Computed values

Measurements on LaRhP (I41md) find a band gap of 0 eV (a metal, no gap). According to r2SCAN+SOC, the lanthanum rhodium phosphide LaRhP [I41md, #109] has a calculated electronic band gap of 0.00 eV.

At the optB86b-vdW level, the (001) facet of calcium platinum germanide CaPtGe [P21/c, #14] (13.9 Å thick film) shows a calculated electronic band gap of 0.00 eV.

According to DFT-HSE06, the (100) surface of BaCa [P4/nmm] (9.3 Å film) has a calculated electronic band gap of 0.00 eV.

At the DFT-HSE06 level, the (110) facet of intermetallic Pt4NiAg [P4/mmm, #123] (7.8 Å thick film) shows a calculated electronic band gap of 0.00 eV.

At the BEEF-vdW level, the (100) facet of ordered Ba0.5Sr0.5Au2 [Immm, #71] (9.5 Å thick film) shows a calculated electronic band gap of 0.00 eV.

According to DFT-HSE06, the (010) facet of copper zinc gallium selenide CuZnGaSe3 [Cm, #8] (5.9 Å thick film) has a calculated electronic band gap of 1.97 eV.

At the DFT-HSE06 level, intermetallic BaMg2Au [Cmcm, #63] shows a calculated electronic band gap of 0.00 eV.

According to HISS, the (010) surface of Ni3AgSn3 [Cm] (8.2 Å film) has a calculated electronic band gap of 0.00 eV.

At the DFT-PBEsol level, intermetallic Pd3Ag [P63/mmc, #194] shows a calculated electronic band gap of 0.00 eV.

At the HISS level, TaMoRh8 [Cmmm] shows a calculated electronic band gap of 0.00 eV.

According to DFT-HSE06, intermetallic MnCo2 [Cmcm, #63] has a calculated electronic band gap of 0.00 eV.

At the HISS+SOC level, the (010) facet of F6 Ge2 Pb1 [C2/m, #12] (6.9 Å thick film) (remark: doubtful: the cells may differ in a second way, such as a distortion that only some of them made, so their differences needn't come from the stated change) shows a calculated electronic band gap of 5.61 eV.